Computed values

ThPd<sub>2</sub>Ge<sub>2</sub>, (100)-oriented film, ~8 Å thick, outermost Ge replaced by Si by PBEsol -> electronic DOS in a window of about ±0.2 eV centered on the Fermi energy 0.736 states/eV per atom
Hf4Pd (I4/mmm), (110) surface, 6.8 Å film by BLYP -> electronic DOS in a window of about ±0.2 eV centered on the Fermi energy 1.178 states/eV per atom
Sc<sub>5</sub>Pd<sub>4</sub>Zn(110) surface (P4/mmm), d<sub>slab</sub> = 9.2 Å by r2SCAN (remark: doubtful) -> electronic DOS in a window of about ±0.2 eV centered on the Fermi energy 0.616 states/eV per atom
Ca3Ni4In4, (001) film, about 8 Å thick (on the ordered crystal's own axes), with Tl for the outermost In by LDA -> electronic DOS in a window of about ±0.2 eV centered on the Fermi energy 0.762 states/eV per atom
Mg<sub>3</sub>Y<sub>3</sub>IrPt<sub>2</sub> (P-62m) by PBEsol -> electronic DOS in a window of about ±0.2 eV centered on the Fermi energy 0.638 states/eV per atom, G<sub>Hill</sub> 31.76 GPa, E<sub>VRH</sub> 85.65 GPa, stiffness matrix element C11 131.6 GPa, stiffness matrix element C12 72.12 GPa, stiffness matrix element C13 79.01 GPa
Sr<sub>2</sub>PdCuAs<sub>4</sub> (Amm2) by r2SCAN (remark: doubtful) -> electronic DOS in a window of about ±0.2 eV centered on the Fermi energy 0.373 states/eV per atom
Ag<sub>3</sub>Cu<sub>2</sub>Al<sub>3</sub>(11-20) surface (R3m), d<sub>slab</sub> = 5.7 Å by PBEsol -> electronic DOS in a window of about ±0.2 eV centered on the Fermi energy 0.369 states/eV per atom
Ta<sub>4</sub>Pt<sub>5</sub>Zn (P4/mmm) by PBEsol -> electronic DOS in a window of about ±0.2 eV centered on the Fermi energy 0.467 states/eV per atom, G<sub>Hill</sub> 122.5 GPa, E<sub>VRH</sub> 316.1 GPa, stiffness matrix element C11 473.3 GPa, stiffness matrix element C12 109.2 GPa, stiffness matrix element C13 175.1 GPa
TaRh<sub>2</sub>(001) surface (Cmcm), d<sub>slab</sub> = 3.9 Å by HSE06 -> electronic DOS in a window of about ±0.2 eV centered on the Fermi energy 0.795 states/eV per atom
Sn<sub>2</sub>HgBi<sub>2</sub>(100) surface (P-1), d<sub>slab</sub> = 8.8 Å by optB86b-vdW (remark: doubtful) -> electronic DOS in a window of about ±0.2 eV centered on the Fermi energy 0.460 states/eV per atom
FeRhPd(110) surface (P4/nmm), d<sub>slab</sub> = 7.6 Å by LDA -> electronic DOS in a window of about ±0.2 eV centered on the Fermi energy 1.444 states/eV per atom, near-E<sub>F</sub> spin polarization -5.11 %, maximum spin magnetic moment on a single atom 2.901 Bohr magnetons
Zr<sub>4</sub>AlC<sub>2</sub>Sb(11-20) surface (P-6m2), d<sub>slab</sub> = 6.7 Å by PBEsol -> electronic DOS in a window of about ±0.2 eV centered on the Fermi energy 0.651 states/eV per atom
Hf2BN (Cmcm), (001) surface, 9.5 Å film by r2SCAN -> electronic DOS in a window of about ±0.2 eV centered on the Fermi energy 0.436 states/eV per atom
TaWCN(11-20) surface (P-6m2), d<sub>slab</sub> = 4.4 Å by PBEsol -> electronic DOS in a window of about ±0.2 eV centered on the Fermi energy 0.751 states/eV per atom
Ir2Rh (I41/amd), (001) surface, 5.7 Å film by optB88-vdW -> electronic DOS in a window of about ±0.2 eV centered on the Fermi energy 1.415 states/eV per atom
PdAuAgIn (I-4m2), (100) surface, 4.2 Å film by optPBE-vdW -> electronic DOS in a window of about ±0.2 eV centered on the Fermi energy 0.370 states/eV per atom
ScRu<sub>4</sub>Sn<sub>3</sub> (I4/mmm) by PBEsol -> electronic DOS in a window of about ±0.2 eV centered on the Fermi energy 0.206 states/eV per atom, G<sub>Hill</sub> 101.9 GPa, E<sub>VRH</sub> 260.5 GPa, stiffness matrix element C11 333.1 GPa, stiffness matrix element C12 129.7 GPa, stiffness matrix element C13 125.6 GPa
Zr2InN (Cmcm), (001) surface, 9.2 Å film by PBEsol -> electronic DOS in a window of about ±0.2 eV centered on the Fermi energy 0.568 states/eV per atom
CaRuBN (P4/nmm) by v2-sregTM -> electronic DOS in a window of about ±0.2 eV centered on the Fermi energy 0.505 states/eV per atom
Zr<sub>3</sub>Te, (110)-oriented film, ~10 Å thick, outermost Te replaced by S by PBEsol -> electronic DOS in a window of about ±0.2 eV centered on the Fermi energy 1.319 states/eV per atom
TiAu2Al, (110) film, about 9 Å thick by r2SCAN -> electronic DOS in a window of about ±0.2 eV centered on the Fermi energy 0.515 states/eV per atom, near-E<sub>F</sub> spin polarization 37.26 %, maximum spin magnetic moment on a single atom 1.178 Bohr magnetons
WMo<sub>2</sub>Ge<sub>6</sub> (Immm) by HSEsol -> electronic DOS in a window of about ±0.2 eV centered on the Fermi energy 0.091 states/eV per atom
CaZn<sub>2</sub>Sn<sub>2</sub>(100) surface (I4/mmm), d<sub>slab</sub> = 4.5 Å by r2SCAN -> electronic DOS in a window of about ±0.2 eV centered on the Fermi energy 0.281 states/eV per atom
NaCl-type ThN(001) surface, d<sub>slab</sub> = 10.2 Å by HSE06 -> electronic DOS in a window of about ±0.2 eV centered on the Fermi energy 0.361 states/eV per atom